Simulation summary

Crystal & Theory & Remark & ΔH_r(T = 298 K) [kJ/mol] \\
\hline
the gas-phase ligand exchange SiHCl3 + AlH3 → SiH2Cl2 + AlH2Cl & PW6B95-D3(BJ)//ωB97X-D3(BJ) & not checked against measurements & -69.9 \\
metathesis reaction Al(CH3)2Cl + BH3 → AlH(CH3)Cl + BH2CH3 in the gas phase & PBE0-D3(BJ)//ωB97X-D3(BJ) & not checked against measurements & -10.2 \\
gas-phase reaction Si(CH3)3(N(CH3)2) → Si(CH3)3(N(CH2)(CH3)) + H & ωB97M-V//PBE0-D3(BJ) & not checked against measurements & 375.9 \\
metathesis reaction Ga(C2H5)3 + BH3 → GaH(C2H5)2 + BH2CH2CH3 in the gas phase & PW6B95-D3(BJ)//ωB97X-D3(BJ) & not checked against measurements & -31.9 \\